Measurements on AlN (hexagonal, P63mc) find a thermal conductivity of 285 W/(m K).
Task: estimate the r2SCAN result for rocksalt AlN (temperature: 300, grain: 20).
Answer: κL along the highest-κ direction at 300 K (r2SCAN, BTE) 75.39 W/m·K, direction-averaged phonon thermal conductivity of the isotopically pure crystal at 300 K from the Boltzmann transport equation with r2SCAN 75.43 W/m·K, 4ph scattering rate Γ_4ph normalised by the total rate for heat-carrying modes at 300 K (BTE with r2SCAN force constants) 5.5 %, κ-weighted median phonon MFP (r2SCAN, BTE, 300 K) 66.4 nm, lattice thermal conductivity along the a axis at 300 K from the Boltzmann transport equation with r2SCAN 75.39 W/m·K and b-axis lattice thermal conductivity at 300 K from the Boltzmann transport equation with r2SCAN 75.39 W/m·K

Q: What does r2SCAN give for KHg2AlTe4 (I222)?
A: The κL along the highest-κ direction at 300 K (r2SCAN, BTE) is 0.64 W/m·K.